## Sc₂Zr₂FeRuCo₂ in I4mm, tetragonal, -1.2% biaxial strain in the (001) plane
r2SCAN results
lattice strain Δd/d0 of the (001) planes: 0.707 %